With HSE06 ΔSCF on r²SCAN+rVV10 geometries, we obtain for a surface Al atom (bonded to 5 O; 1.6 Å below the adsorbate-free surface's top heavy atom) beside reacted WF6 (split into F4W (on Al and O) and 2 × F (on Al)) on bare α-Al2O3(0001) (coverage 0.73 per nm²) (remark: its lab check passed, but had no case like this; other products may be lower) a core-level Al 2p3/2 binding-energy shift (relative to the substrate's own line) of 0.90 eV.

Calculations on an adatom of Ni on free-standing monolayer 1T-SnS2 with rev-vdW-DF2 (remark: not checked against measurements) yield a formation energy when neutral (from fcc Ni) of 0.21 eV.

Calculations on a free-standing (110) film of 3 cation layers cut from non-polar orthorhombic (Pbcn) Hf0.5Zr0.5O2 (indexed on a 5.0 × 5.7 × 5.2 Å cell, Hf and Zr in alternate planes, bare) with r²SCAN on r²SCAN+rVV10 geometries (remark: not checked against measurements) yield a surface energy (mean of both faces) of 1.53 J/m², an energy relative to the bulk monoclinic (P21/c) phase of 734.0 meV per cation, an energy of the crystal that it was cut from relative to the bulk monoclinic (P21/c) phase of 107.5 meV per cation and a magnitude of the difference between its faces' vacuum levels of 0.00 eV.

With PBEsol on r²SCAN geometries, we obtain for Li_Pt at the unstable stacking fault along the 1/6[11-2] slip path on (111) in platinum (Fm-3m) (remark: not checked against measurements) a segregation energy (on the site nearest the fault plane, negative if bound) of 0.046 eV and a segregation energy (on the lowest site near the fault, negative if bound) of -0.046 eV.

Calculations on the gas-phase ion-pair formation e⁻ + ZnMe(SMe) → Zn(SMe)⁺ + CH3⁻ + e⁻ with r²SCAN-D4//ωB97X-D3(BJ) (remark: not checked against measurements) yield a thermochemical threshold energy at 0 K of 10.93 eV.

With DD-RSH-CAM, we obtain for a Li dopant on a B site in h-boron nitride a transition level above valence band (0/-1) of 3.15 eV, a transition level below conduction band (0/-1) of 3.58 eV, a transition level above valence band (-1/-2) of 3.92 eV and a transition level below conduction band (-1/-2) of 2.81 eV.

Calculations on the gas-phase reaction GaBr3(NH2Me) → GaBr3 + MeNH2 with ωB97M-V//PBE0-D3(BJ) (remark: this method missed its lab check) yield a bond dissociation enthalpy at 298 K of 138.7 kJ/mol, a Gibbs energy of reaction at 298 K and 1 bar of 92 kJ/mol, a Gibbs energy of reaction at 500 K and 1 bar of 59 kJ/mol and a Gibbs energy of reaction at 700 K and 1 bar of 27 kJ/mol.

With ωB97M-V//ωB97X-D3(BJ), we obtain for gaseous SbHCl2 (name: dichlorohydridoantimony) a Sb 5p share of the extra electron's orbital in the relaxed anion of 82 %, a Cl 3p share of the extra electron's orbital in the relaxed anion of 16 % and a root-mean-square radius of the extra electron's orbital in the relaxed anion of 1.9 Å.